Computed values

pristine (-111) facet of m-HfO2, one impact of a neutral 50 eV Xe atom, incident along the normal, aimed at a point 0.1 Å from the highest Hf atom, on a line that passes 1.69 Å from O at the top and 0.10 Å from Hf 0.9 Å below the top, slab at 0 K; r2SCAN molecular dynamics (remark: not checked against measurements; one trajectory, not a mean); number of the slab's bonds left broken: 0.00
pristine W(110), one impact of a neutral 25 eV O atom, incident along the normal, on a line that passes 0.87 Å from W at the top and 0.84 Å from W 2.1 Å below the top, slab at 0 K; r2SCAN molecular dynamics (remark: not checked against measurements; one trajectory, not a mean); number of the slab's bonds left broken: 0.00
α-quartz SiO2(0001) with 9.7 geminal silanols per nm², after adding 2.8 HF per nm², one impact of a neutral 25 eV Ar atom, incident along the normal, on a line that passes 1.49 Å from H 2.4 Å above the top and 1.65 Å from O 1.6 Å above the top, slab at 0 K; r2SCAN molecular dynamics (remark: not checked against measurements; a longer run might end differently; one trajectory, not a mean); number of the slab's bonds left broken (between the atoms that remain, after relaxing): 0.00; number of new bonds in the slab (between the atoms that remain, after relaxing): 0.00
monolayer graphene in vacuum, one impact of a neutral 50 eV Ar atom, incident at 55° from the normal, on a line that passes 1.92 Å from C at the top and 1.27 Å from C at the top, slab at 0 K; r2SCAN molecular dynamics (remark: not checked against measurements; one trajectory, not a mean); number of the slab's bonds left broken: 0.00
GaN(0001) with 0.75 ML Cl (three per four top-layer Ga atoms), one impact of a neutral 35 eV Ar atom, incident along the normal, aimed at a point 0.1 Å from the highest atom, which is Cl, on a line that passes 0.13 Å from Cl 2.1 Å above the top and 0.40 Å from Ga at the top, slab at 0 K; r2SCAN molecular dynamics (remark: not checked against measurements; one trajectory, not a mean); number of the slab's bonds left broken (between the atoms that remain, after relaxing): 3; number of new bonds in the slab (between the atoms that remain, after relaxing): 3
rearranged form of bare β-Si3N4(0001), one impact of a neutral 25 eV Ar atom, incident along the normal, aimed at a point 0.1 Å from the middle of the widest gap between the top atoms, on a line that passes 0.24 Å from N 1.7 Å below the top and 1.54 Å from Si 1.9 Å below the top, slab at 0 K; r2SCAN molecular dynamics (remark: not checked against measurements; one trajectory, not a mean); number of the slab's bonds left broken: 0.00
bare amorphous Al2O3, one impact of a neutral 25 eV Ar atom, incident along the normal, on a line that passes 0.79 Å from O 0.6 Å below the top and 0.88 Å from Al 1.2 Å below the top, slab at 0 K; r2SCAN molecular dynamics (remark: not checked against measurements; one trajectory, not a mean; a learned potential made the glass); number of the slab's bonds left broken (between the atoms that remain, after relaxing): 5; number of new bonds in the slab (between the atoms that remain, after relaxing): 7